DFT results

We ran DFT-PBEsol on a single Mo adatom on one layer of pseudomorphic Rh on Cu(111) (remark: not checked against measurements; the added element's arrangement is assumed) and found that its adatom migration barrier for hopping in the most favorable direction is 0.300 eV.